Relaxed structures from a DFT study of N on As's site at the B core of the 30° Shockley partial in BAs (F-43m)

They can include metastable forms and reference structures, such as a clean host or a free molecule. Learned potentials proposed many of the starting structures, and made any amorphous part.

The defect in the dipole's cell (As287B288N), relaxed in r2SCAN:
576
Lattice="18.0959 -16.6167 0.8433 17.1672 16.6167 -0.6945 0 0 13.5337" pbc="T T T"
As 10.549 7.951 -0.267
B 12.526 8.638 -0.169
B 24.264 8.637 -0.211
B 14.579 3.104 -0.057
As 14.527 5.178 -0.113
As 20.399 5.177 -0.092
B 16.483 5.866 -0.091
B 22.338 5.875 -0.137
As 16.464 7.939 -0.104
As 22.322 7.937 -0.146
B 18.421 8.627 -0.099
As 12.544 10.723 -0.148
As 18.425 10.699 -0.076
B 14.522 11.403 -0.085
B 20.378 11.386 -0.096
As 18.509 2.411 -0.02
B 20.444 3.108 -0.046
As 14.572 13.48 -0.018
As 20.402 13.458 -0.041
B 16.548 14.177 0.006
As 16.663 -0.357 0.087
B 12.802 0.328 0.077
B 18.592 0.337 0.066
B 22.652 -2.41 0.223
As 10.908 -0.39 0.152
B 10.944 -2.476 0.255
As 24.701 -5.855 0.376
B 9.057 -5.304 0.401
As 9.056 -3.284 0.397
As 26.684 -3.018 0.42
As 7.094 -5.937 0.499
B 26.676 -5.131 0.469
B 5.177 -2.473 0.609
As 5.225 -0.37 0.741
B 28.706 -2.372 0.773
B 3.342 0.357 0.827
As 34.775 -0.342 0.967
B 32.857 0.361 1.017
As 3.542 2.439 1.005
B 5.548 3.114 1.08
As 28.854 -0.292 1.154
As 5.59 5.193 1.155
B 29.116 3.187 1.296
As 29.143 5.235 1.322
B 7.576 5.856 1.318
B 25.257 5.912 1.443
As 25.254 7.959 1.447
B 9.558 8.662 1.387
As 9.648 2.363 1.499
As 27.182 2.523 1.487
As 11.563 5.169 1.496
As 23.325 5.194 1.541
As 13.513 7.946 1.541
As 21.436 2.42 1.646
B 11.609 3.088 1.564
B 23.361 3.128 1.583
As 17.47 5.174 1.61
B 13.528 5.867 1.558
B 19.418 5.865 1.6
As 19.399 7.933 1.589
B 15.481 8.632 1.584
B 21.348 8.622 1.559
As 15.493 10.709 1.608
As 21.344 10.685 1.577
B 17.457 11.398 1.626
As 8.095 -0.565 1.749
B 21.532 0.348 1.728
As 15.576 2.409 1.661
B 17.52 3.103 1.659
As 17.497 13.474 1.687
B 19.457 14.166 1.678
B 17.749 -13.464 1.843
As 13.754 -0.376 1.799
As 19.6 -0.351 1.761
As 25.397 -0.294 1.753
B 9.907 0.31 1.81
B 15.68 0.337 1.77
As 15.792 -14.166 1.853
As 17.797 -11.396 1.907
B 19.759 -10.711 1.925
As 19.775 -8.638 1.949
B 15.869 -7.946 1.909
As 15.857 -5.888 1.926
B 17.799 -5.189 1.919
As 11.921 -3.153 1.947
As 17.753 -3.118 1.872
B 13.849 -2.455 1.878
B 19.696 -2.423 1.869
B 13.919 -10.698 1.955
As 13.932 -8.638 1.969
B 21.735 -7.95 1.991
As 21.732 -5.872 1.972
B 11.957 -5.22 1.986
B 23.695 -5.173 2.035
As 23.664 -3.093 1.965
B 25.617 -2.358 2.021
As 25.682 -8.661 2.135
B 10.046 -7.983 2.071
As 10.026 -5.935 2.083
B 8.073 -2.572 2.08
As 27.673 -5.854 2.207
B 6.122 -5.255 2.215
B 27.167 0.571 2.174
As 6.131 -3.202 2.252
B 29.661 -5.191 2.376
As 29.704 -3.11 2.45
B 6.346 0.317 2.41
B 31.71 -2.435 2.526
As 2.383 -0.356 2.502
B 0.466 0.357 2.55
As 31.905 -0.35 2.695
B 30.027 0.352 2.775
As 6.552 2.387 2.767
As 30.082 2.455 2.928
B 28.174 5.922 3.036
B 8.575 3.028 3.093
B 26.21 3.287 3.14
As 8.574 5.139 3.057
As 26.212 5.291 3.133
As 10.544 7.952 3.118
B 10.551 5.853 3.151
B 22.347 5.874 3.245
As 22.331 7.936 3.237
B 12.522 8.639 3.218
B 24.282 8.626 3.173
As 12.54 10.726 3.24
As 12.623 2.394 3.305
As 24.327 2.458 3.279
B 14.574 3.1 3.329
B 20.452 3.107 3.336
As 14.524 5.175 3.27
As 20.405 5.177 3.29
B 16.481 5.865 3.292
As 16.464 7.939 3.279
B 18.421 8.628 3.283
As 18.428 10.701 3.306
B 14.518 11.404 3.303
B 20.384 11.388 3.287
As 20.416 13.462 3.34
B 18.615 0.34 3.446
B 24.361 0.368 3.391
As 18.516 2.412 3.362
As 14.564 13.481 3.374
B 16.539 14.175 3.398
As 18.702 -14.17 3.523
B 20.677 -13.474 3.549
As 16.683 -0.356 3.467
As 22.476 -0.337 3.459
B 12.747 0.319 3.481
B 14.849 -13.46 3.574
As 14.883 -11.393 3.629
As 20.731 -11.402 3.616
B 16.832 -10.705 3.609
As 16.847 -8.639 3.632
B 18.796 -7.948 3.636
As 18.783 -5.877 3.624
B 14.877 -5.202 3.625
B 20.735 -5.186 3.645
As 14.834 -3.134 3.579
As 20.693 -3.114 3.588
B 10.934 -2.467 3.643
B 16.765 -2.428 3.552
B 22.639 -2.408 3.61
As 10.813 -0.4 3.556
B 22.707 -10.722 3.679
As 11.018 -8.652 3.745
As 22.727 -8.639 3.7
B 12.959 -7.953 3.681
As 12.939 -5.894 3.671
B 24.699 -7.952 3.796
As 24.707 -5.855 3.762
B 9.037 -5.243 3.791
As 9.021 -3.176 3.79
As 26.7 -3.031 3.799
As 7.096 -5.934 3.883
B 26.684 -5.137 3.852
B 5.206 -2.477 3.989
B 27.229 0.566 3.998
B 28.735 -2.389 4.136
As 5.34 -0.39 4.1
B 3.412 0.346 4.183
As 28.987 -0.316 4.416
As 34.749 -0.344 4.383
B 32.827 0.358 4.431
As 3.555 2.432 4.383
B 5.555 3.107 4.455
As 5.594 5.189 4.536
B 29.135 3.195 4.647
As 27.215 2.515 4.718
As 29.15 5.239 4.698
B 7.577 5.854 4.702
B 9.555 8.662 4.778
As 9.622 2.353 4.888
B 11.596 3.078 4.948
As 11.557 5.163 4.879
As 23.322 5.196 4.934
B 13.525 5.862 4.942
B 25.255 5.915 4.857
As 13.513 7.942 4.923
As 25.256 7.961 4.859
B 21.346 8.62 4.94
As 25.524 -0.28 5.013
As 15.579 2.41 5.042
As 21.431 2.421 5.039
B 17.522 3.103 5.041
B 23.356 3.13 4.975
As 17.471 5.174 4.992
B 19.418 5.865 4.981
As 19.398 7.932 4.97
B 15.481 8.629 4.966
As 15.495 10.705 4.99
As 21.341 10.681 4.961
B 17.46 11.395 5.008
B 15.69 0.337 5.14
B 21.513 0.348 5.138
As 17.502 13.471 5.067
B 19.461 14.169 5.057
As 15.785 -14.167 5.247
B 17.745 -13.465 5.233
As 13.771 -0.374 5.171
As 19.589 -0.351 5.164
B 9.799 0.297 5.246
As 17.795 -11.396 5.291
B 13.923 -10.694 5.341
B 19.758 -10.709 5.307
As 19.774 -8.636 5.333
As 15.856 -5.887 5.326
B 17.798 -5.189 5.31
As 11.925 -3.153 5.329
As 17.751 -3.119 5.26
As 23.677 -3.082 5.343
B 13.852 -2.453 5.271
B 19.693 -2.423 5.257
As 13.934 -8.636 5.367
B 15.87 -7.946 5.366
B 21.735 -7.948 5.376
As 21.735 -5.868 5.357
B 11.96 -5.219 5.373
B 23.701 -5.167 5.417
B 25.643 -2.345 5.385
As 25.68 -8.662 5.527
B 10.049 -7.983 5.46
As 10.028 -5.937 5.452
B 8.046 -2.565 5.547
As 27.669 -5.852 5.596
B 6.117 -5.261 5.602
As 6.118 -3.211 5.65
B 29.654 -5.185 5.767
As 29.692 -3.098 5.847
B 31.69 -2.427 5.919
As 8.036 -0.561 5.911
As 2.41 -0.351 5.864
B 6.234 0.335 5.851
B 0.493 0.37 5.922
As 31.807 -0.334 6.112
B 29.857 0.388 6.198
As 6.527 2.398 6.162
As 30.033 2.47 6.319
As 8.57 5.14 6.443
B 28.181 5.91 6.421
B 8.567 3.033 6.481
B 26.272 3.117 6.512
As 26.247 5.201 6.51
B 10.55 5.851 6.535
As 10.548 7.95 6.501
B 22.338 5.875 6.63
As 22.322 7.937 6.62
B 12.525 8.637 6.599
B 24.264 8.637 6.556
As 12.543 10.722 6.62
B 24.511 0.38 6.74
As 12.63 2.399 6.684
As 18.509 2.411 6.748
As 24.35 2.44 6.655
B 14.579 3.104 6.71
B 20.444 3.108 6.721
As 14.527 5.177 6.653
As 20.399 5.177 6.675
B 16.483 5.866 6.675
As 16.464 7.939 6.662
B 18.421 8.626 6.667
As 18.425 10.699 6.69
B 14.522 11.402 6.682
B 20.378 11.386 6.671
As 20.402 13.458 6.726
As 22.557 -0.339 6.82
B 12.802 0.328 6.843
B 18.592 0.338 6.834
As 14.571 13.479 6.75
B 16.546 14.175 6.775
As 18.704 -14.145 6.916
B 20.683 -13.472 6.929
B 16.759 -2.429 6.939
As 10.908 -0.39 6.919
As 16.663 -0.357 6.855
B 14.827 -13.462 6.963
As 14.876 -11.393 7.018
As 20.731 -11.402 6.997
B 16.833 -10.705 6.992
B 18.794 -7.954 7.019
As 18.781 -5.879 7.011
B 14.885 -5.239 7.036
B 20.735 -5.186 7.029
As 14.835 -3.15 6.98
As 20.698 -3.112 6.97
B 10.944 -2.476 7.023
B 22.651 -2.41 6.99
B 22.704 -10.726 7.062
As 11.032 -8.653 7.146
As 16.855 -8.648 7.091
As 22.698 -8.643 7.096
B 12.996 -7.955 7.09
As 12.94 -5.899 7.064
As 24.7 -5.856 7.148
B 24.684 -7.953 7.188
B 9.057 -5.304 7.169
B 26.676 -5.131 7.239
As 9.056 -3.284 7.164
As 26.684 -3.017 7.189
As 7.094 -5.937 7.266
B 5.177 -2.473 7.375
B 28.707 -2.37 7.542
As 5.226 -0.37 7.508
B 3.343 0.357 7.595
As 34.773 -0.345 7.74
B 32.859 0.367 7.787
As 3.544 2.44 7.774
B 5.55 3.113 7.849
As 28.856 -0.288 7.924
As 5.589 5.192 7.924
B 29.116 3.189 8.064
As 29.141 5.235 8.092
B 7.575 5.855 8.087
B 25.253 5.911 8.211
As 25.246 7.959 8.218
B 9.559 8.661 8.157
As 9.649 2.363 8.265
As 27.183 2.522 8.256
B 11.609 3.089 8.33
As 11.563 5.169 8.262
As 23.323 5.193 8.308
B 13.529 5.866 8.325
As 13.515 7.946 8.307
B 21.345 8.622 8.324
As 21.343 10.685 8.343
As 15.576 2.411 8.428
As 21.434 2.419 8.413
B 17.52 3.104 8.426
B 23.36 3.126 8.35
As 17.47 5.175 8.377
B 19.418 5.865 8.366
As 19.397 7.933 8.355
B 15.482 8.632 8.35
As 15.493 10.708 8.375
B 17.457 11.397 8.393
B 19.456 14.169 8.445
As 8.095 -0.565 8.514
As 19.599 -0.353 8.529
As 25.396 -0.297 8.52
B 15.679 0.339 8.537
B 21.53 0.346 8.496
As 17.498 13.473 8.454
As 15.794 -14.154 8.626
B 17.734 -13.425 8.637
As 17.75 -3.118 8.64
B 19.691 -2.427 8.637
As 13.751 -0.367 8.569
B 9.906 0.311 8.576
As 17.78 -11.32 8.703
B 13.911 -10.695 8.731
B 19.754 -10.708 8.685
As 19.692 -8.648 8.744
As 21.72 -5.88 8.744
B 17.792 -5.184 8.694
As 11.918 -3.149 8.718
As 23.659 -3.099 8.733
B 13.843 -2.44 8.654
As 13.986 -8.647 8.797
B 10.032 -7.982 8.848
B 21.689 -7.951 8.785
As 15.883 -5.941 8.755
B 11.953 -5.216 8.76
B 23.688 -5.179 8.805
B 8.071 -2.571 8.846
B 25.614 -2.36 8.789
As 25.684 -8.661 8.908
As 10.021 -5.934 8.853
B 27.166 0.569 8.942
B 16.027 -8.066 8.998
As 27.674 -5.854 8.975
B 6.121 -5.254 8.981
As 6.13 -3.201 9.018
B 29.662 -5.191 9.143
As 29.705 -3.109 9.217
B 6.347 0.317 9.177
B 31.71 -2.433 9.293
As 2.381 -0.352 9.269
B 0.463 0.365 9.316
As 31.906 -0.345 9.462
B 30.035 0.367 9.543
As 6.554 2.387 9.534
As 30.097 2.483 9.695
As 8.575 5.138 9.824
B 28.168 5.921 9.803
B 8.577 3.028 9.86
B 26.206 3.285 9.906
As 26.207 5.288 9.9
B 10.552 5.853 9.918
As 10.549 7.952 9.885
B 24.271 8.626 9.94
As 24.323 2.453 10.046
As 14.524 5.176 10.037
B 22.345 5.874 10.012
As 16.464 7.939 10.046
As 22.325 7.936 10.003
B 12.525 8.639 9.984
As 12.541 10.726 10.006
As 12.621 2.399 10.072
As 18.515 2.413 10.129
B 14.574 3.102 10.096
B 20.451 3.107 10.103
As 20.404 5.177 10.057
B 16.482 5.865 10.059
B 18.421 8.628 10.05
As 18.428 10.701 10.073
B 14.519 11.404 10.07
B 20.383 11.389 10.054
As 14.564 13.482 10.14
As 20.416 13.463 10.107
As 16.682 -0.353 10.234
As 22.469 -0.349 10.226
B 12.743 0.328 10.248
B 18.614 0.341 10.213
B 24.356 0.36 10.159
B 16.539 14.176 10.164
As 18.697 -14.156 10.29
B 20.675 -13.468 10.316
B 14.878 -13.416 10.341
As 14.831 -3.126 10.345
B 16.763 -2.424 10.319
As 10.811 -0.396 10.323
As 20.724 -11.397 10.383
As 14.915 -11.315 10.398
B 22.701 -10.722 10.445
B 16.831 -10.354 10.385
N 16.84 -8.636 10.396
B 18.457 -8.062 10.397
B 12.947 -7.959 10.448
As 12.94 -5.896 10.438
As 18.716 -5.934 10.389
B 14.878 -5.191 10.391
B 20.701 -5.233 10.412
As 20.67 -3.141 10.355
B 10.929 -2.462 10.41
B 22.625 -2.426 10.377
As 11.009 -8.653 10.513
As 22.712 -8.64 10.467
As 24.705 -5.856 10.528
B 24.692 -7.952 10.563
As 7.092 -5.934 10.65
B 9.032 -5.24 10.558
B 26.684 -5.137 10.618
As 9.017 -3.173 10.557
As 26.7 -3.031 10.565
B 5.206 -2.476 10.756
B 27.228 0.566 10.765
B 28.736 -2.385 10.901
As 5.341 -0.389 10.867
B 3.414 0.348 10.948
As 34.748 -0.343 11.145
As 3.557 2.435 11.147
As 28.99 -0.309 11.18
B 32.828 0.367 11.195
B 5.556 3.107 11.22
As 5.594 5.19 11.3
B 29.136 3.199 11.412
As 27.215 2.515 11.483
As 29.148 5.24 11.462
B 7.578 5.854 11.467
B 9.559 8.663 11.542
As 11.558 5.164 11.647
B 25.252 5.914 11.623
As 25.245 7.961 11.622
As 9.622 2.354 11.656
B 11.596 3.08 11.716
B 23.354 3.128 11.741
As 23.32 5.195 11.701
B 13.526 5.862 11.709
B 19.418 5.865 11.748
As 13.514 7.943 11.69
As 19.397 7.933 11.738
B 15.482 8.63 11.733
B 21.344 8.62 11.708
As 21.34 10.682 11.728
B 16.03 -8.058 11.814
As 25.522 -0.282 11.779
As 15.579 2.411 11.809
As 21.43 2.419 11.805
B 17.522 3.104 11.808
As 17.471 5.175 11.759
As 15.496 10.706 11.757
B 17.46 11.396 11.774
As 17.503 13.472 11.833
B 19.461 14.17 11.823
As 13.768 -0.366 11.934
As 19.588 -0.354 11.93
B 15.689 0.339 11.907
B 21.511 0.345 11.904
As 15.787 -14.153 12.008
B 17.729 -13.42 11.972
As 17.778 -11.316 12.03
As 15.883 -5.937 12.03
As 17.749 -3.118 12.024
B 13.847 -2.44 12.028
B 19.689 -2.427 12.023
B 9.799 0.299 12.014
B 13.916 -10.691 12.099
B 19.753 -10.705 12.081
As 13.991 -8.645 12.071
As 19.692 -8.644 12.069
B 21.692 -7.947 12.115
As 21.723 -5.875 12.119
B 11.955 -5.217 12.133
B 17.792 -5.184 12.068
As 11.922 -3.149 12.092
As 23.672 -3.087 12.108
B 10.031 -7.983 12.217
As 10.023 -5.936 12.216
B 23.694 -5.172 12.18
B 25.64 -2.348 12.15
As 25.685 -8.661 12.287
B 8.045 -2.564 12.314
As 27.671 -5.852 12.361
B 6.115 -5.26 12.369
As 6.117 -3.21 12.417
B 29.655 -5.184 12.532
As 29.692 -3.097 12.612
As 2.41 -0.349 12.628
B 6.233 0.335 12.618
B 31.691 -2.426 12.684
As 8.035 -0.56 12.679
B 0.492 0.374 12.673
As 31.808 -0.332 12.875
As 6.527 2.398 12.928
B 29.857 0.389 12.965
As 30.034 2.47 13.084
B 8.566 3.033 13.247
As 8.571 5.14 13.209
B 28.18 5.909 13.182
B 26.271 3.117 13.277
As 26.246 5.201 13.275
B 10.55 5.852 13.302
As 24.35 2.44 13.42
B 24.511 0.38 13.506
As 12.631 2.4 13.452
As 22.557 -0.339 13.586
As 18.702 -14.139 13.654
B 14.827 -13.462 13.727
B 20.683 -13.47 13.691
As 16.856 -8.646 13.707
As 14.835 -3.151 13.714
As 20.698 -3.111 13.735
B 16.759 -2.43 13.701
As 14.876 -11.392 13.776
As 20.732 -11.4 13.763
B 16.833 -10.704 13.762
B 22.705 -10.725 13.825
As 22.701 -8.642 13.836
B 12.993 -7.956 13.805
B 18.795 -7.954 13.788
As 12.939 -5.901 13.813
As 18.782 -5.879 13.769
B 14.885 -5.24 13.75
B 20.735 -5.186 13.793
As 11.029 -8.654 13.879
B 24.686 -7.952 13.937
